Q: What does DFT-PBEsol give for Pt at the coincidence interface of Mo(110) with bcc Ta(110) (one solute atom per 0.63 nm², matched at 9:8 surface cells, rotated by 19.5°, Ta strained by 1.1% and 1.1%) (remark: the same calculation in r2SCAN missed its lab check; an idealized interface, with no sites tried inside the Ta; an atom of the conductor has entered the other material)?
A: The Rice-Wang change in the work of separation per solute atom (negative if embrittling) (solute on the Ta fracture surface) is -1.40 eV.

Q: What does r²SCAN+rVV10 give for Al substituting for Si at the coincidence interface of tetragonal MoSi2(110) with two sheets of graphene (one solute atom per 0.71 nm², matched at 4:13 surface cells, rotated by 13.9°, graphene strained by 2.1% and 1.8%) (remark: the same calculation in r2SCAN missed its lab check; an idealized interface, with no sites tried inside the graphene)?
A: The Rice-Wang change in the work of separation per solute atom (negative if embrittling) (solute on the MoSi2 fracture surface) is 0.01 eV and the change in the work of separation per area (solute on the MoSi2 fracture surface) is 0.00 J/m².

Q: What does RPBE give for Si substituting for Al at the coincidence interface of Al3Sc(111) with Si-terminated 3C-SiC(111) (one solute atom per 1.16 nm², matched at 4:13 surface cells, rotated by 13.9°, SiC strained by 4.1% and 4.1%) (remark: the same calculation in r2SCAN missed its lab check; an idealized interface, with no sites tried inside the SiC; the conductor would break within itself first)?
A: The Rice-Wang change in the work of separation per solute atom (negative if embrittling) (solute on the Al3Sc fracture surface) is -0.13 eV.

Task: estimate the RPBE result for Mn_Al at the CSL interface between NiAl(110) and wurtzite AlN(000-1) with N termination of the AlN (one solute atom per 0.93 nm², matched at 8:11 surface cells, rotated by 12.4°, AlN strained by 3.7% and -2.7%) (remark: the same calculation in r2SCAN missed its lab check; an idealized interface, with no sites tried inside the AlN; the conductor would break within itself first).
Answer: Rice-Wang change in the work of separation per solute atom (negative if embrittling) (solute on the NiAl fracture surface) -0.07 eV

Q: What does DFT-r2SCAN give for Fe at the Σ5 symmetric tilt grain boundary on the (210) plane with [001] tilt axis in fcc Cu (one solute atom per 0.86 nm²) (remark: only its sign was checked against measurements)?
A: The Rice-Wang change in the work of separation per solute atom (negative if embrittling) (solute at its most stable site on either fracture surface) is -0.03 eV and the change in the work of separation per area (solute at its most stable site on either fracture surface) is -0.01 J/m².

Q: What does RPBE give for Sn at the symmetric [1-210] tilt grain boundary with (10-13) boundary plane in hcp Ru (one solute atom per 0.67 nm²) (remark: only its sign in r2SCAN was checked against measurements)?
A: The Rice-Wang change in the work of separation per solute atom (negative if embrittling) (solute at its most stable site on either fracture surface) is -1.94 eV.

Q: What does DFT-r2SCAN give for C-for-Si substitution at the CSL interface of tetragonal WSi2(110) and TiN(111) (N-terminated) (one solute atom per 0.71 nm², matched at 4:9 surface cells, rotated by 0.2°, TiN strained by 1.2% and 0.4%) (remark: this method missed its lab check; an idealized interface, with no sites tried inside the TiN; the fracture surfaces are metastable)?
A: The Rice-Wang change in the work of separation per solute atom (negative if embrittling) (solute on the WSi2 fracture surface) is -0.21 eV and the change in the work of separation per area (solute on the WSi2 fracture surface) is -0.05 J/m².

Q: What does RPBE give for Cr at a Σ = 13 (431)[-111] symmetric tilt GB in body-centred cubic Mo (one solute atom per 1.01 nm²) (remark: only its sign in r2SCAN was checked against measurements)?
A: The Rice-Wang change in the work of separation per solute atom (negative if embrittling) (solute at its most stable site on either fracture surface) is 0.31 eV.

Task: estimate the DFT-PBEsol result for Mn at the Mo(110)/TiN(111) coincidence interface with N-terminated TiN (one solute atom per 0.98 nm², matched at 14:13 surface cells, rotated by 0.8°, TiN strained by 0.2% and -2.7%) (remark: the same calculation in r2SCAN missed its lab check; an idealized interface, with no sites tried inside the TiN; the fracture surfaces are metastable).
Answer: Rice-Wang change in the work of separation per solute atom (negative if embrittling) (solute on the TiN fracture surface) -1.89 eV

Task: estimate the RPBE result for Mg at the coincidence heterointerface of Rh(111) on Si-terminated 3C-SiC(111) (one solute atom per 0.75 nm², matched at 4:3 surface cells, rotated by 30°, SiC strained by 0.7% and 0.7%) (remark: the same calculation in r2SCAN missed its lab check; an idealized interface, with no sites tried inside the SiC; the conductor would break within itself first; includes a transfer of charge that parted faces wouldn't have).
Answer: Rice-Wang change in the work of separation per solute atom (negative if embrittling) (solute on the SiC fracture surface) -0.10 eV

Task: estimate the DFT-PBEsol result for W on the Cu site at the (112)[1-10] symmetric tilt grain boundary in θ-CuAl2 (one solute atom per 0.83 nm²) (remark: not checked against measurements; the fracture surfaces are metastable).
Answer: Rice-Wang change in the work of separation per solute atom (negative if embrittling) (solute left where the cleavage finds it) 1.08 eV

Q: What does DFT-r2SCAN give for Ru at the coincidence interface of Ir(111) with Si-terminated 3C-SiC(111) (one solute atom per 0.77 nm², matched at 4:3 surface cells, rotated by 30°, SiC strained by 1.9% and 1.9%) (remark: this method missed its lab check; an idealized interface, with no sites tried inside the SiC; the conductor would break within itself first)?
A: The Rice-Wang change in the work of separation per solute atom (negative if embrittling) (solute on the Ir fracture surface) is -0.10 eV and the change in the work of separation per area (solute on the Ir fracture surface) is -0.02 J/m².

Task: estimate the DFT-r2SCAN result for interstitial N at the coincidence interface of C54 TiSi2(001) with N-terminated wurtzite AlN(000-1) (one solute atom per 0.79 nm², matched at 4:9 surface cells, rotated by 0.1°, AlN strained by 2.5% and 1.9%, with a the shortest axis and c the longest) (remark: this method missed its lab check; an idealized interface, with no sites tried inside the AlN; on the faces it's nearly two separate defects; the fracture surfaces are metastable; may depend strongly on the coverage; the conductor would break within itself first).
Answer: Rice-Wang change in the work of separation per solute atom (negative if embrittling) (solute on the TiSi2 fracture surface) -0.54 eV and change in the work of separation per area (solute on the TiSi2 fracture surface) -0.11 J/m²

Task: estimate the RPBE result for Si at the Al Σ11 (332) symmetric tilt GB with [1-10] tilt axis (fcc) (one solute atom per 1.12 nm²) (remark: only its sign in r2SCAN was checked against measurements).
Answer: Rice-Wang change in the work of separation per solute atom (negative if embrittling) (solute left where the cleavage finds it) 0.01 eV

Task: estimate the RPBE result for titanium at the coherent interface between Ir(111) and Ru(0001) (one solute atom per 0.77 nm², matched at 1:1 surface cells, rotated by 0°, Ru strained by 0.5% and 0.5%) (remark: the same calculation in r2SCAN missed its lab check; an idealized interface, with no sites tried inside the Ru; the conductor would break within itself first).
Answer: Rice-Wang change in the work of separation per solute atom (negative if embrittling) (solute on the Ru fracture surface) 1.88 eV

Q: What does r²SCAN+rVV10 give for interfacial Ni in the Mo(110)/two-layer graphene coincidence supercell (one solute atom per 1.12 nm², matched at 16:22 surface cells, rotated by 6.2°, graphene strained by -0.1% and -2.6%) (remark: the same calculation in r2SCAN missed its lab check; an idealized interface, with no sites tried inside the graphene)?
A: The Rice-Wang change in the work of separation per solute atom (negative if embrittling) (solute on the Mo fracture surface) is 0.16 eV and the change in the work of separation per area (solute on the Mo fracture surface) is 0.02 J/m².